First-principles data

Crystal & Symmetry & Functional & Remark & Energy of mixing from SrPd2P2 and CaPd2P2 in the I4/mmm structure [meV/atom] \\
\hline
SrCaPd4P4 & Cmmm, #65 & WC & doubtful: it includes the strain energy of another functional's geometry & 2.923 \\